DFT results

We ran r²SCAN on Cu3NiS4 [I-42m] and found that its normalized volume derivative of the magnetic moment, (V/M)(dM/dV) is 2.38 and its bulk modulus is 90.0 GPa. We ran r²SCAN on Sc3RhB7 [Cmcm] and found that its absorption cross section per unit volume of a small sphere in water from 400 to 700 nm is 13 μm²/μm³ and its absorption cross section per unit volume of a small sphere in water from 700 to 1350 nm is 6.7 μm²/μm³. We ran r²SCAN on B3Si3W10 [Fmm2] and found that its elastic stiffness constant C44 is 162 GPa, its elastic stiffness constant C55 is 114 GPa and its elastic stiffness constant C66 is 184 GPa. We ran HSE on Cr2InS4 [Fd-3m] and found that its calculated VBM–CBM gap is 0.0 eV.